Simulation summary

Ca2HfS4 (Pbam) | r2SCAN meta-GGA | electron effective mass m_e* along the c direction 0.27 mₑ | electron effective mass along the a axis 1.3 mₑ | electron effective mass along [010] 3.5 mₑ
TlScCr2O8 (P-3m1) | r2SCAN meta-GGA | effective mass of conduction electrons within the a–b plane 1.4 mₑ | electron effective mass m_e* along the c direction 25 mₑ
Rb2TcF6 (P-3m1) | r2SCAN meta-GGA | effective mass of conduction electrons within the a–b plane 30 mₑ
Bi2FeO(SeO3)2Cl3 (P21/m) | r²SCAN+U+rVV10 | electron effective mass along [010] 29 mₑ
Rb3HI2 (P-3m1) | r²SCAN+rVV10 | effective mass of conduction electrons within the a–b plane 0.49 mₑ | electron effective mass m_e* along the c direction 0.37 mₑ
Er5C2Br9 (P21/c) | r²SCAN+rVV10 | electron effective mass in a direction tilted 16 degrees from the perpendicular to the ab plane 2.4 mₑ | effective mass of electrons at an angle of 16° to the crystallographic a axis 23 mₑ
Ca2CuRh3O8 (Cm) | r2SCAN meta-GGA | electron effective mass along [010] 3.4 mₑ | electron effective mass m* along a direction tilted 10° from the reciprocal axis a* 16 mₑ | electron effective mass at 10° from the c axis 30 mₑ
Ba3ZnTiWO9 (P63mc) | r2SCAN meta-GGA | effective mass of conduction electrons within the a–b plane 2.1 mₑ | electron effective mass m_e* along the c direction 1.3 mₑ